crystal & space group & case & functional & result \\
\hline
Au & Fm-3m & Fe on Au's site at the top of the slip by 1/6[11-2] on (111) & DFT (r2SCAN) & Bader charge of Fe at the site nearest the fault plane 0.88 e; nearest-neighbor distance of Fe on the site nearest the fault plane 2.792 Å; QTAIM charge of Fe at a site remote from the fault 0.88 e; nearest-neighbor distance of Fe far from the fault 2.851 Å; defect relaxation volume away from the fault, in the bulk-like region -3.5 Å^3 \\
hexagonal vanadium(III) nitride (VN) & P-6m2 & point defect Fe_N & DFT (r2SCAN) & partial charge on iron from Bader analysis -0.44 e; μ(Fe) 0 μ_B; Ω_rel 9.6 Å^3; closest Fe-V contact 2.04 Å; closest Fe-N contact 2.14 Å \\
trigonal tungsten hemicarbide (W₂C) & P-31m & vacancy-mediated migration of Fe, on W's site, paired with a vacancy of W & DFT (r2SCAN) & Q_Bader(Fe), lowest-energy state 0.66 e; Fe magnetic moment in the lowest-energy configuration 2.50 μ_B; ground-state relaxation volume -6.8 Å^3; d_min(Fe-C) in the lowest-energy configuration 1.99 Å \\